| Formula | Symmetry | Case | Method | Remark | Result |
|---|---|---|---|---|---|
| Co3NiAl4 | P4/mmm, tetragonal | neutral vacancy on the Al sublattice (V_Al) (next to 8 Co), 32-atom cell, from the pure elements | r²SCAN+rVV10 | - | formation energy 3.90 eV |
| SnCdHg2Se4 | I-42m | - | WC | doubtful: it includes the strain energy of another functional's geometry | energy of mixing from SnHg3Se4 and SnCd3Se4 in the I-42m structure 2.077 meV/atom |
| IrSn4 | C2/m, monoclinic | neutral H in an interstitial position (H_i), 30-atom cell | HSE | - | density of states within about 0.4 eV of the Fermi level 0.266 states/eV per atom |
| barium thioaluminate | P4/nbm, tetragonal | (100) face, 7.7 Å film | GGA-PBEsol | - | electron affinity 2.75 eV |
| Ge2Mg2SeS2Te | Cm, monoclinic | - | PET-MAD-S 1.6 (machine-learned potential) | - | volume 22.2 Å³ per atom |
| Ir4Mg2CdSi | Fmm2 | - | DFT-LDA | doubtful: it includes the strain energy of another functional's geometry | energy of mixing from Ir4Cd3Si and Ir4Mg3Si in the I4/mmm structure -30.35 meV/atom |
| PdWP2 | P63/mmc | - | HSE | doubtful | density of states within about 0.2 eV of the Fermi level 0.193 states/eV per atom |
| Ba2ZnAl2 | C2/m | Hg substituting for Zn, 1 in 7 | DFT-LDA | - | density of states within about 0.4 eV of the Fermi level 0.780 states/eV per atom |
| V2WB6 | P6/mmm, hexagonal | (10-10) face, 9.0 Å film | TM | doubtful: it includes the strain energy of another functional's geometry | surface energy 3.06 J/m² |
| Rb5AuO2Te | P4/mmm, tetragonal | - | GGA-PBEsol | - | median energy of the optical transitions 5.451 eV |
| Ag3CdHg2P3S12 | C2 | - | r²SCAN | - | volume 24.5 Å³ per atom |
| Mg2TaPt3 | P4/mmm | - | HSE | - | density of states within about 0.4 eV of the Fermi level 0.341 states/eV per atom |